Computed values

[r2SCAN] AsCuMn (space group P4/nmm), -3% biaxial strain in the (001) plane (remark: not the ground state; doubtful: it relaxed to a cell whose proportions differ from the given one's by over 8%): volume = 14.8 Å³ per atom
[LAK] CoGa2 (space group P4/mmm): density of states within about 0.4 eV of the Fermi level = 0.465 states/eV per atom
[PET-OMat-S (machine-learned potential)] CHf2Sn MAX phase (space group P6_3/mmc) (remark: without LO-TO splitting): highest zone-center phonon frequency = 581 cm⁻¹
[HISS+SOC] IrPtSn4 (space group P4/mmm): theoretical band gap = 0.00 eV
[G0W0+BSE] KScSe2 (space group P-3m1): refractive index at 589 nm with excitons = 2.498
[HSE06] NiSi (space group Pmmn), +2.25% shear strain between [001] and [010]: theoretical band gap = 0.00 eV [lab value: unstrained NiSi (Pnma): band gap 0 eV (metallic, no gap)]
[r2SCAN] NbB2 (space group R-3m): elastic Debye temperature = 761.8 K [lab value: NbB2 (P6/mmm): Debye temperature 701 K]
[HSE06] GaIn4P4Sb (space group Imm2), at 1.5 GPa: volume = 25.7 Å³ per atom